Simulation summary

With r2SCAN meta-GGA, we obtain for BaTaNbO6 [#2] a computed bandgap energy of 3.14 eV.